Simulation summary

r2SCAN+rVV10 run on La3RhSe2 [I4/mmm] finished: R at λ = 450 nm = 30 %, R at λ = 550 nm = 25 %, R at λ = 633 nm = 28 %, R at λ = 650 nm = 30 %
r2SCAN run on Pd3ScCa2 [No. 123] finished: R at λ = 450 nm = 44 %, R at λ = 550 nm = 57 %, R at λ = 633 nm = 70 %, R at λ = 650 nm = 71 %
r2SCAN run on ZnPdYSi2 [No. 119] finished: R at λ = 450 nm = 47 %, R at λ = 550 nm = 47 %, R at λ = 633 nm = 55 %, R at λ = 650 nm = 54 %
r2SCAN run on Al5Y4Ba [No. 123] finished: R at λ = 450 nm = 57 %, R at λ = 550 nm = 59 %, R at λ = 633 nm = 60 %, R at λ = 650 nm = 60 %
r2SCAN run on GaNi9Sb2 [No. 123] finished: R at λ = 450 nm = 51 %, R at λ = 550 nm = 63 %, R at λ = 633 nm = 69 %, R at λ = 650 nm = 69 %
r2SCAN run on GaCo8 [No. 139] finished: R at λ = 450 nm = 59 %, R at λ = 550 nm = 65 %, R at λ = 633 nm = 68 %, R at λ = 650 nm = 68 %
r2SCAN run on Pt2RhW2 [No. 12] finished: R at λ = 450 nm = 61 %, R at λ = 550 nm = 61 %, R at λ = 633 nm = 62 %, R at λ = 650 nm = 63 %
r2SCAN+U run on RhNiO4 [No. 10] finished: R at λ = 450 nm = 27 %, R at λ = 550 nm = 43 %, R at λ = 633 nm = 49 %, R at λ = 650 nm = 49 %
r2SCAN run on Ga5Ru6Sb [No. 71] finished: R at λ = 450 nm = 45 %, R at λ = 550 nm = 42 %, R at λ = 633 nm = 33 %, R at λ = 650 nm = 31 %
r2SCAN run on α-Ce [Fm-3m] finished: R at λ = 450 nm = 72 %, R at λ = 550 nm = 75 %, R at λ = 633 nm = 71 %, R at λ = 650 nm = 72 %
r2SCAN+rVV10 run on Y3GeTe2 [No. 12] finished: R at λ = 450 nm = 33 %, R at λ = 550 nm = 35 %, R at λ = 633 nm = 35 %, R at λ = 650 nm = 35 %
r2SCAN run on RuNiScY [No. 216] finished: R at λ = 450 nm = 41 %, R at λ = 550 nm = 42 %, R at λ = 633 nm = 50 %, R at λ = 650 nm = 53 %
r2SCAN+rVV10 run on Y5SiBi4 [No. 87] finished: R at λ = 450 nm = 37 %, R at λ = 550 nm = 33 %, R at λ = 633 nm = 34 %, R at λ = 650 nm = 34 %
r2SCAN run on Ta3Ru2Pt [Cmmm] finished: R at λ = 450 nm = 58 %, R at λ = 550 nm = 55 %, R at λ = 633 nm = 53 %, R at λ = 650 nm = 52 %
r2SCAN run on Al4GaPt3Sr2 [No. 115] finished: R at λ = 450 nm = 63 %, R at λ = 550 nm = 71 %, R at λ = 633 nm = 69 %, R at λ = 650 nm = 67 %
r2SCAN run on Ba3Zn4Sn4 [Immm] finished: R at λ = 450 nm = 50 %, R at λ = 550 nm = 55 %, R at λ = 633 nm = 52 %, R at λ = 650 nm = 52 %
r2SCAN run on La6CoIr2Pd [R3] finished: R at λ = 450 nm = 47 %, R at λ = 550 nm = 49 %, R at λ = 633 nm = 50 %, R at λ = 650 nm = 51 %
r2SCAN run on Zn4Co [No. 87] finished: R at λ = 450 nm = 64 %, R at λ = 550 nm = 60 %, R at λ = 633 nm = 61 %, R at λ = 650 nm = 61 %
r2SCAN+rVV10 run on SrBiSb2 [P4/mmm] finished: R at λ = 450 nm = 74 %, R at λ = 550 nm = 77 %, R at λ = 633 nm = 80 %, R at λ = 650 nm = 80 %
r2SCAN run on Pt2RhCo [No. 99] finished: R at λ = 450 nm = 68 %, R at λ = 550 nm = 73 %, R at λ = 633 nm = 76 %, R at λ = 650 nm = 76 %
r2SCAN run on ZnAu2AgMg [No. 11] finished: R at λ = 450 nm = 70 %, R at λ = 550 nm = 74 %, R at λ = 633 nm = 77 %, R at λ = 650 nm = 78 %
r2SCAN run on Al2InPd5Ca2 [No. 127] finished: R at λ = 450 nm = 53 %, R at λ = 550 nm = 62 %, R at λ = 633 nm = 67 %, R at λ = 650 nm = 68 %
r2SCAN run on LaAs2 [No. 141] finished: R at λ = 450 nm = 46 %, R at λ = 550 nm = 47 %, R at λ = 633 nm = 51 %, R at λ = 650 nm = 52 %
r2SCAN run on GaTh2 [No. 140] finished: R at λ = 450 nm = 75 %, R at λ = 550 nm = 71 %, R at λ = 633 nm = 70 %, R at λ = 650 nm = 70 %
r2SCAN run on Rh7Ti4Si6 [No. 229] finished: R at λ = 450 nm = 51 %, R at λ = 550 nm = 56 %, R at λ = 633 nm = 52 %, R at λ = 650 nm = 52 %
r2SCAN run on GaCoIr2 [No. 123] finished: R at λ = 450 nm = 55 %, R at λ = 550 nm = 54 %, R at λ = 633 nm = 52 %, R at λ = 650 nm = 53 %
r2SCAN run on Ni4TmB [No. 191] finished: R at λ = 450 nm = 59 %, R at λ = 550 nm = 62 %, R at λ = 633 nm = 62 %, R at λ = 650 nm = 62 %
r2SCAN run on In3HgIr [No. 221] finished: R at λ = 450 nm = 55 %, R at λ = 550 nm = 50 %, R at λ = 633 nm = 44 %, R at λ = 650 nm = 44 %
r2SCAN run on In3TaZr12 [No. 123] finished: R at λ = 450 nm = 55 %, R at λ = 550 nm = 58 %, R at λ = 633 nm = 59 %, R at λ = 650 nm = 59 %
r2SCAN run on Ni7Tb3B2 [No. 194] finished: R at λ = 450 nm = 55 %, R at λ = 550 nm = 53 %, R at λ = 633 nm = 59 %, R at λ = 650 nm = 60 %
r2SCAN run on AuAgTeS3 [No. 11] finished: R at λ = 450 nm = 37 %, R at λ = 550 nm = 35 %, R at λ = 633 nm = 36 %, R at λ = 650 nm = 35 %
r2SCAN+rVV10 run on ordered Sr2Sb0.5As0.5 [No. 123] finished: R at λ = 450 nm = 26 %, R at λ = 550 nm = 19 %, R at λ = 633 nm = 19 %, R at λ = 650 nm = 19 %